DFT results

According to DFT-r2SCAN, Kr (No. 229) (at 2 GPa) has a calculated bandgap of 8.18 eV. Experimentally, Kr (solid, Fm-3m) at ambient pressure has a band gap of 11.7 eV.
At the DFT-HSE06 level, Pt9AuSn2 (P4/mmm) (+2% biaxial strain in the (001) plane) shows a cell volume per atom of 16.1 Å^3/atom.
According to vdW-DF-cx, RuWO₅ (No. 15) (remark: doubtful: it includes the strain energy of another functional's geometry) has a formation energy of -1.57 eV per atom.
At the DFT-r2SCAN level, CoPtNiSi₃ (No. 25) (-3.6% uniaxial strain along [100]) shows an a-axis lattice constant of 3.594 Å, a lattice constant b of 3.822 Å, a unit-cell parameter c of 5.894 Å, a crystallographic density Dx of 8.141 g/cm^3, a nearest-neighbor distance averaged over all atoms of 2.317 Å and a shortest Si–X distance (X in the first shell) of 2.233 Å.
According to DFT-PBEsol, MoRuIrO₆ (No. 164) has a magnetization M of 0.21 Bohr magnetons per atom.
According to DFT-HSE06, CuSe (No. 87) (on the lattice of AuSe) has a density of states within about 0.2 eV of the Fermi energy of 0.339 states/eV per atom.
At the r2SCAN+rVV10 level, PtPdNi₆Si₄ (No. 6) shows a density of states within about 0.4 eV of the Fermi energy of 0.337 states/eV per atom.
According to DFT-HSE06, ZnSe has a calculated min. direct gap of 2.502 eV. In experiments on it, the band gap is 2.8 eV (0 K).
At the DFT-r2SCAN level, Mn₃Al₅ (No. 65) (+1.5% biaxial strain in the (001) plane) shows a magnetization M of 0.00 Bohr magnetons per atom.
At the PET-OMat-S (machine-learned potential) level, PtNb₂S₆ (No. 12) (remark: doubtful: it includes the strain energy of another functional's geometry) shows a formation energy of -0.72 eV per atom.
At the HSE06+D3 level, LiH3O2 (C2/m) shows a shortest O–X distance (X in the first shell) of 0.966 Å and a longest O bond length in the first coordination shell of 1.003 Å.
At the PET-OMat-S (machine-learned potential) level, K₃NiO₂ (No. 136) (-1% biaxial strain in the (110) plane) shows a strain energy per atom of 0.895 meV per atom and an average in-plane stress (σxx + σyy)/2 (tensile > 0) of -0.668 GPa.
According to PBEsol+SOC, ordered In₀.₇₅Al₀.₂₅Sb (No. 10) has a density of states within about 0.2 eV of the Fermi energy of 0.544 states/eV per atom.
At the r2SCAN+D4 level, C₈O₄Se₂ (No. 58) shows a CBM effective mass of 2.20 m0.
At the rev-vdW-DF2 level, GeBi₂Sb₂Te₇ (No. 156) shows a cell volume per atom of 32.5 Å^3/atom.
At the DFT-r2SCAN level, TiSi (No. 123) (on the lattice of TiAl) (remark: doubtful) shows a density of states within about 0.2 eV of the Fermi energy of 0.597 states/eV per atom.